First-principles data

We ran r2SCAN on an O atom (bonded to 3 In and 1 Zn; 2.39 Å from the defect) at an O vacancy holding two H (charge 0; as two H on metals; the missing O was bonded to 4 In; nearest metals In at 1.9 Å, In at 2.4 Å, In at 2.6 Å, In at 3.5 Å and In at 3.6 Å) in In-Ga-Zn oxide (amorphous, 2:1:1 metal atomic ratio) (remark: such values missed their lab check; a learned potential made the glass; includes a lasting rearrangement of the glass) and found that its C_Q(¹⁷O) is -0.98 MHz and its electric-field-gradient (EFG) asymmetry η is 0.68.
When an O atom (bonded to 1 In, 1 Ga and 1 Zn at 1.87 to 2.04 Å) in amorphous InGaZnO4 of low density (5.24 g/cm³) (defect-free, quenched sample 8) is calculated with HSE06 on r2SCAN geometries (remark: such values missed their lab check; a learned potential made the glass), the C_Q(¹⁷O) is 5.21 MHz.
We ran HSE06 on r2SCAN geometries on an O atom (bonded to 2 In, 1 Ga and 1 Zn; 3.92 Å from the defect) at interstitial H (charge +1; as a hydroxyl; nearest metals Zn at 2.4 Å, In at 2.5 Å, In at 2.6 Å, In at 2.7 Å and In at 2.7 Å) in amorphous In-Ga-Zn oxide (In:Ga:Zn = 4:1:1) (remark: such values missed their lab check; a learned potential made the glass) and found that its C_Q(¹⁷O) is 1.90 MHz.
We ran r2SCAN on an O atom (neighbours Ga at 1.85 Å (which has 4 O), Ga at 1.96 Å (4 O), Zn at 2.01 Å (4 O), Ga at 2.25 Å (5 O); 3.12 Å from the defect) at an O vacancy (charge +2; the missing O was bonded to 1 Ga and 2 Zn; nearest metals Ga at 2.3 Å, Zn at 2.9 Å, Ga at 2.9 Å, Zn at 2.9 Å and Ga at 3.3 Å) in amorphous Ga-Zn oxide (Ga:Zn = 5:1) (remark: such values missed their lab check; a learned potential made the glass) and found that its C_Q(¹⁷O) is -3.42 MHz and its electric-field-gradient (EFG) asymmetry η is 0.32.
We ran LAK on r2SCAN geometries on an O atom (neighbours Ga at 1.83 Å (which has 5 O), Ga at 1.88 Å (5 O), Zn at 1.93 Å (5 O); 3.88 Å from the defect) at interstitial H (charge -1; as H on metal; nearest metals Zn at 1.6 Å, Ga at 2.2 Å, Ga at 2.4 Å, Ga at 2.9 Å and Ga at 3.0 Å) in amorphous Ga-Zn-O with Ga:Zn = 1:1 (remark: such values missed their lab check; a learned potential made the glass; usually not the lowest form at this charge) and found that its C_Q(¹⁷O) is 3.78 MHz and its electric-field-gradient (EFG) asymmetry η is 0.84.
We ran r2SCAN on an O atom (bonded to 1 In, 1 Ga and 2 Zn at 1.93 to 2.10 Å) in In-Ga-Zn oxide (amorphous, 1:3:6 metal atomic ratio) (quenched structure 2, no defects) (remark: such values missed their lab check; a learned potential made the glass) and found that its C_Q(¹⁷O) is -2.54 MHz and its electric-field-gradient (EFG) asymmetry η is 0.42.
When an O atom (bonded to 4 In at 2.12 to 2.25 Å) in amorphous In-Ga-Zn oxide (In:Ga:Zn = 3:1:1) (defect-free, quenched sample 3) is calculated with r2SCAN (remark: such values missed their lab check; a learned potential made the glass), the C_Q(¹⁷O) is -1.92 MHz and the electric-field-gradient (EFG) asymmetry η is 0.65.
We ran r2SCAN on an O atom (bonded to 3 In and 1 Zn; 3.04 Å from the defect) at an O vacancy holding one H (charge -1; as H on metal; the missing O was bonded to 2 In and 1 Ga; nearest metals Ga at 1.7 Å, In at 2.1 Å, Zn at 2.7 Å, In at 3.4 Å and Zn at 3.5 Å) in In-Ga-Zn oxide (amorphous, 4:2:3 metal atomic ratio) (remark: such values missed their lab check; a learned potential made the glass; it may ionize in a larger cell; metals trap two of the electrons, and in HSE06 such forms are almost never as stable as charge +1; includes a lasting rearrangement of the glass; the sign means little, as η is near 1) and found that its C_Q(¹⁷O) is -2.39 MHz and its electric-field-gradient (EFG) asymmetry η is 0.95.
When an O atom (bonded to 1 In and 2 Zn at 1.91 to 2.04 Å) in In-Ga-Zn oxide (amorphous, 5:1:6 metal atomic ratio) (quenched structure 3, no defects) is calculated with r2SCAN with semicore states (remark: such values missed their lab check; a learned potential made the glass), the C_Q(¹⁷O) is 4.36 MHz.
We ran HSE06 on r2SCAN geometries on an O atom (bonded to 2 Ga and 1 Zn; 3.37 Å from the defect) at interstitial H (charge -1; as H on metal; nearest metals Zn at 1.7 Å, Zn at 1.7 Å, Ga at 2.8 Å, Ga at 3.0 Å and Ga at 3.4 Å) in In-Ga-Zn oxide (amorphous, 1:3:2 metal atomic ratio) (remark: such values missed their lab check; a learned potential made the glass; usually not the lowest form at this charge) and found that its C_Q(¹⁷O) is 6.38 MHz.
When an O atom (bonded to 2 Ga and 1 Zn; 2.93 Å from the defect) at an O vacancy holding two H (charge +2; as one H on metal and a hydroxyl; the missing O was bonded to 3 Ga; nearest metals Ga at 1.6 Å, Ga at 2.0 Å, Ga at 2.3 Å, Zn at 3.1 Å and Ga at 3.2 Å) in amorphous Ga-Zn-O with Ga:Zn = 2:1 is calculated with HSE06 on r2SCAN geometries (remark: such values missed their lab check; a learned potential made the glass), the C_Q(¹⁷O) is 6.04 MHz.
We ran r2SCAN on an O atom (bonded to 1 In and 2 Ga at 1.87 to 2.15 Å) in In-Ga-Zn oxide (amorphous, 5:1:3 metal atomic ratio) (quenched structure 4, no defects) (remark: such values missed their lab check; a learned potential made the glass) and found that its C_Q(¹⁷O) is 4.71 MHz and its electric-field-gradient (EFG) asymmetry η is 0.09.